First-principles data

Crystal; Functional; Remark; Reaction energy E_rxn, non-interacting separate adsorbates [eV]
surface decomposition of Co(NO)* to Co* + NO* over Co(0001); rev-vdW-DF2; "this method puts whole depositions too far uphill; a ligand is bound by another atom than usual"; -0.07